First-principles data

Calculations on the gas-phase reaction Co(CO)2(NO)(NMe3) → Co(CO)2(NO) + NMe3 with PBE0-D3(BJ) yield a Co-N distance to the leaving ligand in the reactant of 2.117 Å, a total Wiberg-Mayer bond order to the leaving ligand of 0.19, a relaxed force constant of the bond that breaks of 96 N/m, a Bader charge on the leaving ligand in the reactant of 0.12 e and an electronic dissociation energy to unrelaxed fragments of 125 kJ/mol.